Crystal, Symmetry, Case, Method, Length of lattice vector a [Å], c-axis lattice parameter [Å], Mass per unit volume [g/cm3], Nearest-neighbor distance averaged over all atoms [Å], Minimum first-shell distance around Ni [Å], Longest Ni–X distance (X = first-shell neighbor) [Å], experimental value
nickel oxide, No. 166, +3% (11-20) biaxial strain, DFT (PBEsol), 2.967, 7.303, 6.899, 2.060, 2.060, 2.122, "unstrained NiO (NaCl type, rhombohedrally distorted, R-3m): a = 4.18 Å; unstrained NiO (trigonal, R-3m): density 6.79 g/cm³ (296 K, X-ray density)"